LiZrCu4 (F-43m) (+3% shear strain between [110] and [001]) was studied in r2SCAN, where its mean density of states in a window of roughly ±0.2 eV centred on E_F equals 0.552 states/eV per atom, its energy difference ΔE with respect to the unstrained lattice equals 2.616 meV/atom and its tangential stress equals 1.978 GPa.
Ga₃PSb₂ (P3m1, no. 156) was studied in OFR2, where its mean density of states in a window of roughly ±0.2 eV centred on E_F equals 0.041 states/eV per atom.
Within rSCAN, RhVNb₂ (P4/mmm, no. 123) is found to have a mean density of states in a window of roughly ±0.2 eV centred on E_F of 0.846 states/eV per atom and an average Fermi velocity of 3.027 10⁵ m/s.
InPdPtSc (F4̄3m, no. 216) (biaxial ε_∥ = -3.6%, (111) plane) was studied in PBEsol, where its mean density of states in a window of roughly ±0.2 eV centred on E_F equals 0.458 states/eV per atom, its average Fermi velocity equals 6.696 10⁵ m/s, its energy difference ΔE with respect to the unstrained lattice equals 39.67 meV/atom and its average of the two in-plane principal stresses (tension taken as positive) equals -10.48 GPa.
MnW₃Hf₂ (R3̄m, no. 166) (using the Hf₂Cr₃Mn cell parameters) was studied in SCAN, where its mean density of states in a window of roughly ±0.2 eV centred on E_F equals 0.561 states/eV per atom.
ScAgGa (P-6m2) (+1.5% uniaxial strain along [1-100], other dimensions held) was studied in r2SCAN, where its mean density of states in a window of roughly ±0.2 eV centred on E_F equals 0.695 states/eV per atom, its average Fermi velocity equals 4.343 10⁵ m/s, its energy difference ΔE with respect to the unstrained lattice equals 2.442 meV/atom and its axial stress under uniaxial loading (tensile positive) equals 2.732 GPa.
Ir₂Te (P6₃/mmc, no. 194) was studied in HISS, where its mean density of states in a window of roughly ±0.2 eV centred on E_F equals 0.492 states/eV per atom.
FeTi₂H₂ (I4/mmm, no. 139) was studied in r2SCAN, where its mean density of states in a window of roughly ±0.2 eV centred on E_F equals 0.235 states/eV per atom.
Within PBEsol, ordered Hf₀.₅Ti₀.₅Au (P4mm, no. 99) is found to have a mean density of states in a window of roughly ±0.2 eV centred on E_F of 0.515 states/eV per atom, an average Fermi velocity of 4.379 10⁵ m/s, a polycrystalline shear modulus in the Voigt-Reuss-Hill approximation of 70.42 GPa, an E_Hill of 184.0 GPa, a stiffness matrix element C11 of 207.5 GPa and a stiffness matrix element C12 of 135.8 GPa.
ordered Ti₃In₀.₅Ga₀.₅ (P6̄m2, no. 187) was studied in PBEsol, where its mean density of states in a window of roughly ±0.2 eV centred on E_F equals 0.963 states/eV per atom, its polycrystalline shear modulus in the Voigt-Reuss-Hill approximation equals 51.09 GPa, its E_Hill equals 134.6 GPa, its stiffness matrix element C11 equals 188.6 GPa, its stiffness matrix element C12 equals 100.2 GPa and its stiffness matrix element C13 equals 71.99 GPa.
Within LDA, Pd4Se (P-421c) (-3% biaxial strain in the (001) plane) is found to have a mean density of states in a window of roughly ±0.2 eV centred on E_F of 0.416 states/eV per atom, an energy difference ΔE with respect to the unstrained lattice of 12.29 meV/atom and an average of the two in-plane principal stresses (tension taken as positive) of -3.990 GPa.
Within HISS, AlAg₂Eu₂ (Immm, no. 71) is found to have a mean density of states in a window of roughly ±0.2 eV centred on E_F of 0.443 states/eV per atom, a spin polarization near the Fermi level of -9.32 % and a maximum atom-resolved spin moment of 7.028 Bohr magnetons.
Pt5Pd (Cmmm) was studied in LDA, where its mean density of states in a window of roughly ±0.2 eV centred on E_F equals 1.822 states/eV per atom.
Within SCAN+rVV10, Ir₂B₃ (P6₃/mmc, no. 194) is found to have a mean density of states in a window of roughly ±0.2 eV centred on E_F of 0.188 states/eV per atom.
Within HSE06, Sn₂Co (Fm3̄m, no. 225) (biaxial ε_∥ = +1%, (001) plane) is found to have a mean density of states in a window of roughly ±0.2 eV centred on E_F of 0.420 states/eV per atom, an average Fermi velocity of 7.808 10⁵ m/s, an energy difference ΔE with respect to the unstrained lattice of 2.244 meV/atom and an average of the two in-plane principal stresses (tension taken as positive) of 1.903 GPa.
In3P2As (P-3m1) (+0.5% uniaxial strain along [0001]) was studied in r2SCAN, where its mean density of states in a window of roughly ±0.2 eV centred on E_F equals 0.450 states/eV per atom, its directionally averaged bare plasma frequency equals 5.793 eV, its Drude plasma frequency for light polarized in the basal plane equals 5.880 eV, its c-axis unscreened plasma energy equals 5.613 eV, its product of resistivity and electron mean free path, averaged over directions equals 11.95 10⁻¹⁶ Ω m² and its (ρλ)_ab equals 11.68 10⁻¹⁶ Ω m².
Within PBEsol, WTa₂C₂Si (I4mm, no. 107) is found to have a mean density of states in a window of roughly ±0.2 eV centred on E_F of 0.426 states/eV per atom, a polycrystalline shear modulus in the Voigt-Reuss-Hill approximation of 127.8 GPa, an E_Hill of 325.1 GPa, a stiffness matrix element C11 of 438.7 GPa, a stiffness matrix element C12 of 217.0 GPa and a stiffness matrix element C13 of 115.2 GPa.
SrPtBi2 (Cmmm) was studied in optB88-vdW, where its mean density of states in a window of roughly ±0.2 eV centred on E_F equals 0.241 states/eV per atom.
V6MoW3 (Amm2) was studied in r2SCAN+D3(BJ), where its mean density of states in a window of roughly ±0.2 eV centred on E_F equals 0.952 states/eV per atom.
Within PBEsol, Ag₂PdY₃ (P4/mmm, no. 123) (P = 1.5 GPa) is found to have a mean density of states in a window of roughly ±0.2 eV centred on E_F of 0.718 states/eV per atom.
Within HSE06, IrBa₂O₄ (I4/mmm, no. 139) (biaxial ε_∥ = -1%, (110) plane) is found to have a mean density of states in a window of roughly ±0.2 eV centred on E_F of 0.389 states/eV per atom, an energy difference ΔE with respect to the unstrained lattice of 2.058 meV/atom and an average of the two in-plane principal stresses (tension taken as positive) of -2.265 GPa.
Within r2SCAN, AlNi₅As (P4/mmm, no. 123) is found to have a mean density of states in a window of roughly ±0.2 eV centred on E_F of 0.190 states/eV per atom.
Within WC, W₂VNb (F4̄3m, no. 216) is found to have a mean density of states in a window of roughly ±0.2 eV centred on E_F of 0.777 states/eV per atom and an average Fermi velocity of 5.979 10⁵ m/s.
LaCu3Al2 (P6/mmm) was studied in HSE06 (remark: doubtful), where its mean density of states in a window of roughly ±0.2 eV centred on E_F equals 0.458 states/eV per atom.